DFT results

Crystal, Symmetry, Case, Functional, Remark, Result
Mg1 S4 Tl2, R3̄m, with the lattice vectors of MgTl₂Se₄, HSE06+D3(BJ), -, softest optical mode frequency at q = 0 (negative if unstable) 19.96 1/cm
Bi1 Cu1 S1 Si1, R3m, -, PET-OMAD-S (machine-learned potential), -, softest optical mode frequency at q = 0 (negative if unstable) 42.47 1/cm; lattice thermal conductivity (κxx + κyy + κzz)/3 at 300 K 4.909 W/(m K); 300 K lattice thermal conductivity (LTC) transverse to the c axis 6.131 W/(m K); c-axis lattice thermal conductivity at 300 K 2.467 W/(m K); isotropic average of the lattice thermal conductivity tensor at 300 K in the absence of isotopic disorder 4.940 W/(m K)
VIr3, Pm-3m, -, MACE-MPA-0 (machine-learned potential), -, softest optical mode frequency at q = 0 (negative if unstable) 112.1 1/cm
Ge1 Hf1 O4, C222₁, -, SevenNet-l3i5 (machine-learned potential), -, softest optical mode frequency at q = 0 (negative if unstable) -40.43 1/cm
Ag1 Ni4, R3̄m, -, DFT-PBEsol, -, softest optical mode frequency at q = 0 (negative if unstable) 66.17 1/cm
N1 Nb1, Pm3̄m, -, DFT (LDA), -, softest optical mode frequency at q = 0 (negative if unstable) 170.6 1/cm
Mo3 Nb1 Ta2, P4/mmm, -, PET-OMat-S (machine-learned potential), -, softest optical mode frequency at q = 0 (negative if unstable) 66.63 1/cm
Cd3 Hg2 S1 Se4, R3m, -, Stillinger-Weber (force field), -, softest optical mode frequency at q = 0 (negative if unstable) 33.76 1/cm
Cd2 O4 Si1, I4̄2d, with the lattice vectors of Zn₂SiO₄, DFT-PBEsol, -, softest optical mode frequency at q = 0 (negative if unstable) 35.13 1/cm
Cd1 Se1, R3m, -, DFT-PBEsol, -, softest optical mode frequency at q = 0 (negative if unstable) 24.18 1/cm
Al2TeS, R3m, on the lattice of Ga2TeS, DFT-PBEsol, -, softest optical mode frequency at q = 0 (negative if unstable) 106.9 1/cm
Al2 Ta3, P4/mbm, -, DFT-PBEsol, -, softest optical mode frequency at q = 0 (negative if unstable) 81.04 1/cm; phonon-limited basal-plane resistivity at 300 K 28.30 uOhm cm; e-ph resistivity at 300 K (I ∥ c) 9.785 uOhm cm; electron-phonon interaction constant lambda 0.190; electron mean free path at 300 K 11.75 nm
Sr2Ca2Ru4SiGe3, I4mm, "+2.4% biaxial strain in the (001) plane, other dimensions held", MACE-MPA-0 (machine-learned potential), -, softest optical mode frequency at q = 0 (negative if unstable) 83.55 1/cm
Cu1 In1 Zn1, F4̄3m, -, DFT-PBEsol, -, softest optical mode frequency at q = 0 (negative if unstable) 131.0 1/cm; electron-phonon interaction constant lambda 0.365; electron mean free path at 300 K 17.33 nm
Cu2 Ga1 In1 S2 Se2, Fmm2, "under uniaxial strain of -2.25% in the [010] direction, other dimensions fixed", DFT-r2SCAN, -, softest optical mode frequency at q = 0 (negative if unstable) 59.07 1/cm
ordered Ge₀.₆₂₅Sn₀.₃₇₅, P4̄m2, -, DFT-r2SCAN, -, softest optical mode frequency at q = 0 (negative if unstable) 39.99 1/cm; lattice thermal conductivity (κxx + κyy + κzz)/3 at 300 K 14.56 W/(m K); 300 K lattice thermal conductivity (LTC) transverse to the c axis 16.53 W/(m K); isotropic average of the lattice thermal conductivity tensor at 300 K in the absence of isotopic disorder 15.53 W/(m K)
Ag1 Cu1 O2, C2/m, -, DFT-PBEsol, -, softest optical mode frequency at q = 0 (negative if unstable) 83.23 1/cm
La2 Ru1 Te1, R3̄m, -, DFT-HSE06, -, softest optical mode frequency at q = 0 (negative if unstable) -96.15 1/cm
ordered Ge₀.₁₂₅Si₀.₈₇₅, R3m, -, DFT-PBEsol, -, softest optical mode frequency at q = 0 (negative if unstable) 75.01 1/cm; lattice thermal conductivity (κxx + κyy + κzz)/3 at 300 K 57.86 W/(m K); 300 K lattice thermal conductivity (LTC) transverse to the c axis 67.39 W/(m K); c-axis lattice thermal conductivity at 300 K 38.81 W/(m K); isotropic average of the lattice thermal conductivity tensor at 300 K in the absence of isotopic disorder 63.65 W/(m K)
chalcopyrite CuBSe2, I-42d, -3% uniaxial strain along [001], DFT-r2SCAN, -, softest optical mode frequency at q = 0 (negative if unstable) 72.82 1/cm; lattice thermal conductivity (κxx + κyy + κzz)/3 at 300 K 6.173 W/(m K); 300 K lattice thermal conductivity (LTC) transverse to the c axis 5.924 W/(m K); c-axis lattice thermal conductivity at 300 K 6.671 W/(m K); isotropic average of the lattice thermal conductivity tensor at 300 K in the absence of isotopic disorder 6.411 W/(m K)
S1 Se1 Si1, C2/m, ε_biax = -4.5% in the (001) plane, SevenNet-0+D3(BJ) (machine-learned potential), -, softest optical mode frequency at q = 0 (negative if unstable) 67.90 1/cm
Co2 Ni1 W1, P4/mmm, -, DFT-PBEsol, -, softest optical mode frequency at q = 0 (negative if unstable) 137.4 1/cm
Cu2 Fe1 Ga4, I4/mmm, -, DFT-r2SCAN, -, softest optical mode frequency at q = 0 (negative if unstable) 74.09 1/cm
As2 Mn2 Sr1, P3̄m1, -, DFT-PBEsol, not the ground state, softest optical mode frequency at q = 0 (negative if unstable) 95.93 1/cm